| formula | case | theory | remark | TS energy shift, covered minus clean surface, gas-referenced [eV] |
|---|---|---|---|---|
| surface reaction CH3CH(CH3)OH* → CH3CH(CH3)O* + H* over Rh(111) at a Me-amd coverage of 2.5 per nm² | 1.57 nm² cell, Me-amd: N,N'-dimethylacetamidinate | RPBE//rev-vdW-DF2 | it binds differently on the clean surface; the clean surface's cell may differ in width | 0.61 |